With SevenNet-l3i5 (machine-learned potential), we obtain for Te substituting for P (Te(P)) (next to 2 Al and 2 B) in GaAl3B2P6 (#5) (1 in 18) a ΔE_sub of 0.92 eV.